First-principles data

amorphous InGaZnO4 of low density (4.75 g/cm³), O atom (bonded to 1 In, 1 Ga and 1 Zn; 3.13 Å from the defect) at an O vacancy (charge 0; the missing O was bonded to 1 In and 1 Ga; nearest metals In at 1.6 Å, Ga at 1.6 Å, In at 3.2 Å, Zn at 3.6 Å and Ga at 3.8 Å) by r²SCAN (remark: such values missed their lab check; a learned potential made the glass) -> ¹⁷O C_Q 3.78 MHz, asymmetry parameter of the nuclear quadrupole interaction 0.14